At the r²SCAN+rVV10 level, initially clean Rh(100) after adsorption of 3.5 F atoms per nm² (A = 1.15 nm² per surface cell) (remark: its electronic state is in doubt) shows a back bonds broken per computational cell of 0.
According to rev-vdW-DF2 with HSE06 band edges, substitutional Cd on the Ti site (CdTi) in cubic strontium titanate (space group Pm$\bar{3}$m) (Δμ$_{i}$ = 0 for all elements, relative to the elemental phases) (remark: not checked against measurements) has a formation energy ΔE$_{f}$ with the Fermi level at the center of the bandgap of 8.56 eV and a most stable charge state with the Fermi level at midgap of -2 e.
According to HSE06 on r²SCAN+rVV10 geometries, an antiparallel bilayer of CdI2-type ZnBr2 on SnS2 in AbC AcB stacking (sites lettered from the bottom, anions in capitals, strained to a common lattice) (remark: not checked against measurements) has a calculated band gap E$_{g}$ of 2.48 eV.
At the r²SCAN on r²SCAN+rVV10 geometries level, a C atom (in C5H5Mg; bonded to H, 2 C and Mg; one of 5 alike) of the adsorbed product of the step O-H* + MgCp2 → O-Mg(C5H5)* + CpH on hydroxylated β-Ga2O3(010), with 5.8 terminal OH and 5.8 bridging OH per nm² (coverage 0.73 per nm²) (remark: the product may have lower forms) shows a Bader atomic charge q(C) in the electronic ground state of -0.15 e, a q$_{Bader}$(C) with the core hole (hole charge included) of -1.28 e, a Bader electrons gained by the adsorbate upon core-hole creation (overestimates the charge transfer) of 0.10 and a max–min spread in initial-state C 1s chemical shifts among like atoms of 0.15 eV.